Formula & Space group & Functional & Result \\
\hline
BaLa2Mn2O7 & I4/mmm & r2SCAN+U & unsigned quadrupole coupling constant (QCC) of La 78.4 MHz; position of the highest-frequency peak in the lanthanum NQR spectrum 16.8 MHz; electric field gradient V_zz at Mn 1.37 ×10²¹ V/m²; EFG asymmetry (Mn) 0.00; unsigned quadrupole coupling constant (QCC) of Mn 10.9 MHz; position of the highest-frequency peak in the manganese NQR spectrum 3.27 MHz \\
MgPdY4 & F-43m & r²SCAN & shear modulus μ 21.0 GPa; E 55.4 GPa; negative ratio of transverse to axial strain 0.32; crystal density 4.82 g/cc; bulk modulus under hydrostatic loading 51.0 GPa; elastic anisotropy (universal index) 0.02 \\
Br7P & Pnma & r2SCAN+rVV10 & shear modulus μ 3.7 GPa; E 10.1 GPa; negative ratio of transverse to axial strain 0.36; crystal density 3.82 g/cc; bulk modulus under hydrostatic loading 10.8 GPa; elastic anisotropy (universal index) 1.1 \\
Sr2AlGeP & P21/m & r2SCAN+rVV10 & stiffness coefficient c11 65.9 GPa; stiffness coefficient c12 21.3 GPa; stiffness coefficient c13 25.5 GPa; stiffness coefficient c22 108 GPa; stiffness coefficient c23 19.0 GPa; stiffness coefficient c33 59.8 GPa \\
C12H11BrN2O & P-1 & r2SCAN+rVV10 & atomic volume 10.1 Å³/atom \\
K2Np2Te6U & C2/m & r2SCAN+rVV10 & E_form -1.29 eV per atom \\
C8H12BGaIN4S2 & C2/m & r2SCAN+rVV10 & splitting of the top two valence bands 0.15 eV \\
CoGaMnSe4 & P4_122 & HSE06 & calculated smallest direct gap 0.26 eV \\
Al2Au2Ba & I4/mmm & r²SCAN & crystal density 8.28 g/cc \\
C28H30MnN4O8 & P-1 & r2SCAN+rVV10 & N 2p orbital occupancy per atom 3.7; centroid of the occupied N 2p PDOS (E_VBM = 0) -6.37 eV; H 1s orbital occupancy per atom 0.6; centroid of the occupied H 1s PDOS (E_VBM = 0) -7.49 eV; Mn 3d orbital occupancy per atom 5.2; centroid of the occupied Mn 3d PDOS (E_VBM = 0) -1.82 eV \\
GaIrO5Sr & C2/c & r²SCAN & Ga 4s orbital occupancy per atom 0.5; centroid of the occupied Ga 4s PDOS (E_VBM = 0) -6.94 eV; Ga 4p orbital occupancy per atom 0.8; centroid of the occupied Ga 4p PDOS (E_VBM = 0) -4.72 eV; Ir 5d orbital occupancy per atom 6.3; centroid of the occupied Ir 5d PDOS (E_VBM = 0) -4.30 eV \\
SiTe2 & P21/c & r2SCAN+SOC & spin-orbit-induced spin splitting in the valence band 0.00 meV; valence-band spin-splitting constant 0.00 eV Å; conduction-band spin splitting 0.00 meV; CB spin-splitting coefficient α 0.00 eV Å \\